Relaxed structures from a DFT study of S on Te's site at the Te core of the 30° Shockley partial in ZnTe (F-43m)

They can include metastable forms and reference structures, such as a clean host or a free molecule. Learned potentials proposed many of the starting structures, and made any amorphous part.

The defect in the dipole's cell (STe287Zn288, charge +1, net moment 1 μB), relaxed in r2SCAN:
576
Lattice="23.1802 -21.2111 1.0321 21.8721 21.2111 -1.1864 0 0 17.2967" pbc="T T T"
Te 11.88 10.113 -0.562
Zn 14.387 10.99 -0.451
Zn 29.39 11.077 -0.53
Te 29.389 13.703 -0.491
Te 16.927 6.586 -0.388
Zn 19.423 7.474 -0.35
Zn 26.928 7.53 -0.411
Te 19.411 10.126 -0.381
Te 26.91 10.165 -0.431
Zn 21.908 11.018 -0.377
Te 14.416 13.659 -0.443
Te 21.925 13.666 -0.353
Zn 16.93 14.534 -0.365
Zn 24.423 14.565 -0.385
Zn 24.516 3.98 -0.265
Te 24.454 6.621 -0.348
Te 24.466 17.208 -0.307
Zn 19.513 18.092 -0.26
Te 27.233 -0.455 -0.057
Zn 22.227 0.439 -0.076
Zn 29.665 0.504 -0.075
Zn 14.662 0.348 -0.045
Zn 19.896 -3.095 0.098
Zn 27.428 -3.107 0.149
Te 17.421 -3.981 0.156
Te 15.006 -7.512 0.345
Te 30.057 -7.495 0.289
Te 32.583 -3.915 0.279
Zn 12.451 -3.057 0.332
Zn 32.566 -6.611 0.376
Zn 9.994 -6.578 0.564
Te 9.966 -3.959 0.603
Te 40.172 -4.017 0.745
Zn 35.124 -3.139 0.65
Zn 5.092 -3.094 0.817
Te 42.843 -0.461 0.915
Te 5.259 -0.45 0.921
Te 35.366 -0.449 0.947
Zn 2.796 0.453 1.012
Zn 40.379 0.453 0.964
Te 40.562 3.097 1.178
Zn 5.54 3.944 1.266
Zn 35.693 4.103 1.33
Te 35.677 6.713 1.402
Zn 33.17 0.732 1.541
Zn 8.105 7.469 1.488
Te 10.698 3 1.583
Te 33.183 3.291 1.596
Zn 30.653 7.589 1.608
Te 30.649 10.208 1.616
Zn 13.182 3.919 1.721
Te 13.158 6.585 1.676
Te 28.193 6.651 1.746
Te 15.654 10.126 1.723
Zn 25.653 11.04 1.739
Zn 28.151 14.579 1.689
Zn 28.225 4.02 1.822
Te 20.699 6.607 1.821
Zn 15.659 7.464 1.76
Zn 23.186 7.498 1.811
Te 23.164 10.142 1.784
Zn 18.157 11.006 1.777
Te 18.181 13.662 1.797
Te 25.66 13.679 1.768
Zn 20.687 14.551 1.815
Te 18.281 3.073 1.877
Te 25.781 3.086 1.907
Zn 20.764 3.96 1.903
Te 20.745 17.203 1.892
Zn 23.253 18.111 1.87
Zn 11.154 0.339 1.952
Te 16.023 -0.469 2.114
Te 23.495 -0.453 2.105
Te 30.967 -0.44 2.114
Zn 18.479 0.431 2.075
Zn 25.959 0.447 2.086
Te 26.176 -18.11 2.28
Zn 21.198 -17.211 2.312
Te 21.167 -3.975 2.272
Te 28.732 -3.971 2.339
Zn 16.159 -3.102 2.317
Zn 23.652 -3.099 2.263
Te 21.256 -14.566 2.39
Te 28.765 -14.6 2.402
Zn 23.764 -13.682 2.376
Te 23.778 -11.031 2.397
Zn 26.285 -10.161 2.42
Zn 18.783 -10.137 2.43
Te 18.748 -7.498 2.405
Te 26.27 -7.503 2.382
Zn 21.238 -6.62 2.36
Zn 28.775 -6.641 2.436
Zn 31.24 -3.119 2.389
Zn 16.309 -13.642 2.475
Te 31.303 -11.069 2.51
Te 16.288 -11.015 2.51
Zn 13.749 -6.642 2.516
Te 13.704 -4.022 2.454
Zn 33.81 -10.193 2.613
Te 33.825 -7.509 2.561
Zn 11.273 -10.129 2.664
Te 11.255 -7.506 2.691
Zn 36.345 -6.672 2.746
Te 36.398 -3.997 2.815
Zn 8.799 -3.096 2.834
Zn 38.936 -3.129 2.91
Te 6.306 -4.001 2.955
Te 8.859 -0.466 3.034
Te 39.101 -0.464 3.105
Zn 44.124 0.45 3.084
Zn 6.439 0.491 3.109
Zn 36.671 0.508 3.132
Te 1.549 -0.446 3.183
Zn 39.361 4.018 3.354
Te 6.785 3.112 3.455
Te 36.853 3.13 3.465
Zn 9.361 3.946 3.642
Zn 34.425 7.589 3.584
Te 9.355 6.605 3.677
Zn 31.886 4.131 3.778
Te 31.924 6.735 3.754
Zn 11.876 7.452 3.816
Te 11.884 10.13 3.765
Zn 29.388 11.065 3.795
Te 29.389 13.689 3.833
Te 14.513 3.062 3.933
Te 16.936 6.602 3.939
Zn 26.925 7.524 3.912
Te 19.415 10.133 3.944
Te 26.906 10.158 3.893
Zn 14.392 10.998 3.876
Zn 21.912 11.022 3.948
Te 14.419 13.665 3.883
Zn 24.425 14.567 3.941
Te 29.489 3.123 3.99
Zn 17.002 3.951 4.02
Te 24.45 6.617 3.975
Zn 19.432 7.482 3.977
Te 21.927 13.67 3.973
Zn 16.933 14.537 3.96
Te 24.474 17.214 4.018
Te 22.042 3.078 4.082
Zn 24.512 3.976 4.059
Zn 19.513 18.093 4.062
Zn 22.218 0.436 4.249
Te 12.373 -0.504 4.277
Te 19.747 -0.453 4.261
Te 27.235 -0.455 4.27
Zn 14.801 0.441 4.268
Zn 29.667 0.504 4.251
Te 24.935 -3.977 4.442
Zn 19.896 -3.095 4.425
Te 22.425 -18.111 4.462
Zn 24.944 -17.22 4.451
Te 25.007 -14.569 4.533
Te 22.5 -7.501 4.527
Zn 24.998 -6.631 4.533
Te 17.421 -3.985 4.485
Zn 27.429 -3.107 4.474
Te 17.523 -14.557 4.623
Zn 20.025 -13.671 4.56
Zn 27.528 -13.709 4.567
Te 20.026 -11.027 4.587
Te 27.544 -11.045 4.586
Zn 22.526 -10.149 4.558
Te 30.059 -7.505 4.615
Zn 17.487 -6.622 4.57
Te 32.583 -3.917 4.602
Zn 12.458 -3.116 4.612
Zn 30.058 -10.183 4.667
Zn 15.034 -10.14 4.684
Te 15.002 -7.512 4.674
Zn 32.565 -6.613 4.7
Te 12.532 -11.001 4.81
Zn 10.02 -6.667 4.89
Te 10.01 -4.05 4.949
Zn 35.124 -3.14 4.974
Te 40.173 -4.015 5.069
Zn 5.104 -3.095 5.136
Te 42.843 -0.459 5.227
Te 5.27 -0.445 5.301
Te 35.367 -0.449 5.271
Zn 10.093 0.37 5.294
Zn 40.378 0.454 5.28
Zn 2.793 0.456 5.375
Te 40.561 3.098 5.5
Zn 5.538 3.973 5.623
Zn 35.693 4.105 5.654
Te 35.675 6.716 5.725
Te 10.588 2.988 5.808
Zn 33.172 0.733 5.865
Te 33.183 3.292 5.921
Zn 8.12 7.453 5.852
Zn 30.652 7.583 5.933
Te 30.649 10.201 5.942
Zn 13.139 3.844 6.035
Te 13.128 6.534 5.998
Te 15.643 10.106 6.048
Zn 28.149 14.565 6.014
Zn 28.223 4.017 6.146
Te 20.7 6.605 6.147
Te 28.19 6.647 6.07
Zn 15.632 7.438 6.084
Zn 23.187 7.495 6.136
Te 23.163 10.139 6.109
Zn 18.147 10.994 6.103
Zn 25.652 11.034 6.063
Te 18.175 13.653 6.122
Te 25.657 13.674 6.092
Zn 20.68 14.545 6.14
Te 18.284 3.072 6.208
Te 25.777 3.084 6.231
Zn 20.768 3.959 6.231
Te 20.738 17.198 6.215
Zn 23.246 18.103 6.194
Te 23.489 -0.455 6.43
Te 30.969 -0.44 6.439
Zn 18.486 0.433 6.411
Zn 25.956 0.445 6.411
Te 16.021 -0.468 6.455
Te 26.181 -18.107 6.613
Zn 21.197 -17.21 6.632
Te 21.167 -3.977 6.597
Zn 16.15 -3.111 6.64
Zn 23.653 -3.1 6.588
Te 21.256 -14.566 6.711
Te 28.767 -14.583 6.746
Zn 23.764 -13.682 6.696
Te 23.778 -11.031 6.719
Zn 26.285 -10.162 6.739
Te 18.746 -7.499 6.731
Te 26.272 -7.504 6.704
Zn 21.238 -6.622 6.685
Te 28.733 -3.971 6.662
Zn 31.242 -3.12 6.713
Zn 16.309 -13.643 6.8
Te 31.307 -11.078 6.849
Te 16.287 -11.016 6.834
Zn 18.783 -10.138 6.754
Zn 13.745 -6.632 6.843
Zn 28.776 -6.641 6.758
Te 13.686 -4.006 6.792
Zn 33.809 -10.188 6.942
Te 33.825 -7.506 6.887
Zn 11.277 -10.145 6.998
Te 11.261 -7.525 7.043
Zn 36.345 -6.67 7.071
Te 36.398 -3.996 7.139
Zn 8.797 -3.147 7.132
Zn 38.936 -3.127 7.234
Te 6.299 -4.013 7.28
Te 8.97 -0.561 7.42
Te 39.105 -0.462 7.428
Zn 44.093 0.454 7.404
Te 1.508 -0.452 7.507
Zn 6.521 0.435 7.51
Zn 36.674 0.509 7.455
Zn 39.362 4.017 7.678
Te 6.787 3.069 7.796
Te 36.854 3.131 7.788
Zn 34.426 7.585 7.912
Zn 9.372 3.806 8.003
Te 9.371 6.513 8.023
Zn 31.886 4.13 8.103
Te 31.923 6.734 8.08
Zn 11.869 7.435 8.14
Te 11.88 10.115 8.087
Zn 29.385 11.054 8.12
Zn 26.923 7.519 8.238
Te 26.902 10.153 8.218
Zn 14.387 10.991 8.199
Te 14.416 13.66 8.206
Te 29.38 13.677 8.16
Te 14.465 3.035 8.26
Te 29.488 3.123 8.314
Zn 16.966 3.927 8.339
Te 16.923 6.584 8.261
Te 24.448 6.614 8.301
Zn 19.421 7.47 8.299
Te 19.409 10.123 8.268
Zn 21.906 11.014 8.273
Te 21.922 13.663 8.297
Zn 16.93 14.534 8.284
Zn 24.419 14.56 8.266
Te 24.464 17.205 8.341
Te 22.041 3.076 8.409
Zn 24.512 3.974 8.384
Zn 19.509 18.093 8.386
Te 12.224 -0.575 8.621
Te 19.744 -0.456 8.591
Te 27.235 -0.457 8.593
Zn 14.679 0.397 8.559
Zn 22.217 0.435 8.576
Zn 29.667 0.503 8.574
Zn 19.896 -3.099 8.748
Te 22.416 -18.109 8.786
Zn 24.933 -17.215 8.776
Te 17.418 -3.983 8.809
Te 24.937 -3.98 8.766
Zn 27.43 -3.109 8.799
Te 17.524 -14.558 8.946
Te 25.001 -14.565 8.857
Zn 20.027 -13.673 8.883
Zn 27.516 -13.691 8.898
Te 20.028 -11.029 8.91
Te 27.541 -11.032 8.912
Zn 22.528 -10.151 8.882
Te 22.502 -7.503 8.85
Te 30.059 -7.497 8.939
Zn 17.486 -6.622 8.896
Zn 25 -6.635 8.857
Te 32.584 -3.915 8.928
Zn 30.055 -10.171 8.99
Zn 15.033 -10.139 9.007
Te 15 -7.511 8.998
Zn 32.566 -6.611 9.026
Zn 12.433 -3.145 8.991
Te 12.534 -11.006 9.145
Zn 10.003 -6.67 9.232
Te 9.974 -4.057 9.304
Zn 35.125 -3.139 9.299
Te 40.17 -4.017 9.392
Zn 5.093 -3.108 9.47
Te 5.206 -0.456 9.612
Te 42.839 -0.46 9.557
Te 35.368 -0.449 9.594
Zn 40.375 0.453 9.608
Zn 2.749 0.462 9.683
Te 40.561 3.097 9.825
Zn 5.52 3.975 9.947
Zn 35.694 4.103 9.978
Te 35.677 6.713 10.052
Zn 33.172 0.732 10.185
Te 10.686 2.982 10.247
Te 33.184 3.291 10.245
Zn 8.113 7.456 10.15
Te 13.152 6.578 10.329
Zn 30.652 7.584 10.259
Te 30.648 10.202 10.269
Zn 28.146 14.567 10.339
Zn 13.168 3.912 10.39
Te 28.191 6.647 10.395
Zn 15.654 7.458 10.411
Te 15.65 10.12 10.372
Te 23.16 10.136 10.433
Zn 18.153 11.001 10.427
Zn 25.649 11.033 10.388
Te 18.177 13.658 10.446
Te 25.654 13.671 10.417
Te 18.266 3.068 10.529
Zn 28.224 4.017 10.471
Te 20.692 6.6 10.471
Zn 23.18 7.491 10.46
Zn 20.682 14.548 10.465
Te 20.736 17.2 10.538
Zn 23.242 18.108 10.519
Te 25.779 3.084 10.555
Zn 20.755 3.952 10.553
Zn 18.442 0.426 10.72
Zn 25.958 0.446 10.734
Te 15.961 -0.468 10.762
Te 23.493 -0.456 10.751
Te 30.97 -0.44 10.764
Zn 11.132 0.35 10.767
Te 26.165 -18.105 10.935
Te 21.168 -3.978 10.919
Zn 23.653 -3.102 10.91
Zn 21.197 -17.21 10.961
Te 21.256 -14.566 11.038
Zn 23.764 -13.683 11.025
Te 23.778 -11.032 11.045
Te 26.272 -7.504 11.031
Zn 21.239 -6.623 11.008
Te 28.734 -3.972 10.988
Zn 16.15 -3.104 10.964
Zn 31.242 -3.12 11.038
Te 28.761 -14.581 11.061
Zn 16.31 -13.643 11.123
Zn 26.285 -10.163 11.072
Zn 18.784 -10.139 11.077
Te 18.749 -7.501 11.053
Zn 28.776 -6.642 11.085
Te 13.695 -4.027 11.127
Te 31.305 -11.078 11.163
Te 16.288 -11.016 11.157
Te 33.825 -7.512 11.211
Zn 13.744 -6.652 11.175
Zn 33.81 -10.197 11.266
Zn 11.274 -10.142 11.329
Te 11.255 -7.52 11.379
Zn 36.344 -6.674 11.395
Te 36.397 -3.999 11.464
Zn 8.786 -3.115 11.513
Te 6.295 -4.015 11.607
Zn 38.935 -3.129 11.559
Zn 44.099 0.451 11.734
Te 8.833 -0.495 11.776
Te 39.102 -0.465 11.754
Te 1.515 -0.449 11.842
Zn 6.421 0.482 11.786
Zn 36.671 0.507 11.78
Zn 39.361 4.017 12.002
Te 6.776 3.102 12.107
Te 36.853 3.129 12.113
Zn 34.427 7.585 12.237
Zn 9.359 3.902 12.335
Te 9.356 6.572 12.338
Zn 31.887 4.13 12.427
Te 31.924 6.734 12.405
Te 11.881 10.117 12.416
Zn 29.388 11.07 12.446
Zn 11.871 7.437 12.475
Te 26.907 10.16 12.542
Zn 14.388 10.99 12.527
Te 14.417 13.66 12.532
Te 29.388 13.696 12.486
Te 14.497 3.049 12.593
Te 29.489 3.123 12.638
Te 16.929 6.594 12.59
Te 24.45 6.617 12.624
Zn 19.425 7.477 12.628
Zn 26.925 7.525 12.561
Te 19.41 10.128 12.593
Zn 21.907 11.017 12.598
Te 21.922 13.665 12.621
Zn 16.93 14.533 12.609
Zn 24.419 14.563 12.591
Te 22.04 3.077 12.729
Zn 16.987 3.943 12.678
Zn 24.511 3.976 12.706
Te 24.459 17.206 12.663
Zn 19.509 18.091 12.712
Te 19.736 -0.454 12.896
Te 27.236 -0.455 12.917
Zn 22.21 0.435 12.889
Zn 29.668 0.504 12.899
Te 12.314 -0.487 13.042
Zn 14.764 0.424 12.957
Te 22.418 -18.11 13.113
Zn 24.937 -17.217 13.111
Te 17.419 -3.983 13.128
Te 24.936 -3.978 13.09
Zn 19.894 -3.095 13.069
Zn 27.429 -3.107 13.122
Te 25.004 -14.567 13.184
Zn 20.025 -13.671 13.208
Zn 27.526 -13.71 13.234
Te 20.027 -11.028 13.234
Te 27.543 -11.046 13.24
Zn 22.526 -10.15 13.206
Te 22.501 -7.501 13.175
Zn 17.487 -6.621 13.215
Zn 24.998 -6.631 13.181
Te 17.523 -14.558 13.27
Zn 30.058 -10.185 13.316
Zn 15.036 -10.144 13.333
Te 15.006 -7.517 13.326
Te 30.059 -7.506 13.264
Zn 32.565 -6.615 13.349
Te 32.583 -3.918 13.252
Zn 12.438 -3.107 13.28
Te 12.535 -11.006 13.471
Zn 10.008 -6.628 13.568
Zn 35.124 -3.141 13.623
Te 9.985 -4.008 13.652
Te 40.17 -4.018 13.717
Zn 5.083 -3.094 13.786
Te 5.226 -0.454 13.945
Te 35.368 -0.45 13.92
Te 42.835 -0.461 13.882
Zn 40.372 0.453 13.932
Zn 2.775 0.457 14.025
Te 40.558 3.097 14.149
Zn 9.958 0.221 14.192
Zn 5.553 3.941 14.301
Zn 35.694 4.101 14.303
Te 35.678 6.711 14.375
Zn 33.172 0.731 14.514
Te 10.559 2.898 14.496
Zn 8.116 7.447 14.501
Te 33.184 3.29 14.57
Zn 30.653 7.589 14.582
Te 30.65 10.208 14.592
Zn 13.111 3.794 14.712
Te 13.117 6.501 14.651
Te 28.192 6.651 14.719
Zn 15.618 7.422 14.736
Te 15.637 10.095 14.697
Zn 25.656 11.046 14.712
Te 25.665 13.685 14.739
Zn 28.156 14.599 14.662
Zn 28.224 4.02 14.794
Te 20.703 6.608 14.795
Zn 23.189 7.5 14.784
Te 23.167 10.144 14.757
Zn 18.141 10.988 14.752
Te 18.172 13.648 14.77
Zn 20.677 14.542 14.789
Zn 23.243 18.1 14.843
Te 18.288 3.073 14.857
Te 25.779 3.086 14.878
Zn 20.769 3.962 14.879
Te 20.735 17.195 14.863
Te 16.035 -0.463 15.114
Te 23.488 -0.453 15.07
Te 30.969 -0.44 15.088
Zn 18.49 0.431 15.055
Zn 25.955 0.447 15.055
Te 21.166 -3.975 15.241
Zn 23.651 -3.098 15.234
Te 26.179 -18.108 15.265
Zn 21.193 -17.21 15.283
Zn 23.761 -13.681 15.348
Zn 21.238 -6.62 15.331
Te 28.733 -3.97 15.31
Zn 16.148 -3.103 15.283
Te 21.254 -14.565 15.361
Te 28.769 -14.605 15.402
Zn 16.311 -13.645 15.448
Te 23.777 -11.03 15.369
Zn 26.283 -10.16 15.391
Zn 18.785 -10.137 15.402
Te 18.748 -7.498 15.377
Te 26.27 -7.502 15.353
Zn 28.775 -6.639 15.405
Te 13.692 -4.006 15.44
Zn 31.241 -3.12 15.361
Te 31.305 -11.083 15.496
Te 16.29 -11.018 15.482
Te 33.824 -7.509 15.536
Zn 13.748 -6.624 15.49
Zn 33.807 -10.192 15.59
Zn 11.275 -10.13 15.65
Te 11.261 -7.509 15.699
Zn 36.344 -6.672 15.719
Te 36.398 -3.997 15.788
Zn 8.741 -2.897 15.785
Te 6.304 -3.982 15.924
Zn 38.936 -3.128 15.884
S 8.795 -0.608 15.974
Te 39.105 -0.464 16.081
Zn 6.696 0.296 16.069
Zn 36.673 0.507 16.106
Zn 44.093 0.453 16.058
Te 1.503 -0.456 16.16
Zn 39.362 4.017 16.328
Te 6.815 2.986 16.439
Te 36.854 3.129 16.438
Zn 34.427 7.585 16.558
Zn 9.361 3.811 16.652
Te 9.368 6.515 16.669
Te 31.924 6.735 16.727
Zn 31.885 4.131 16.75
Zn 11.867 7.431 16.785
Te 14.485 3.014 16.913
Te 29.488 3.124 16.962
Zn 16.966 3.929 16.986
Te 12.248 -0.534 17.108
Te 22.048 3.08 17.055
Te 19.761 -0.452 17.233
Te 22.415 -18.11 17.435
Zn 24.934 -17.217 17.424
Te 24.934 -3.977 17.413
Te 25 -14.566 17.506
Zn 20.026 -13.671 17.533
Zn 27.517 -13.696 17.546
Zn 22.527 -10.149 17.531
Te 22.5 -7.5 17.499
Zn 17.488 -6.618 17.541
Zn 24.998 -6.631 17.505
Te 17.524 -14.558 17.596
Te 20.027 -11.028 17.559
Te 27.54 -11.036 17.56
Zn 30.052 -10.169 17.634
Zn 15.037 -10.139 17.654
Te 12.538 -11.007 17.788
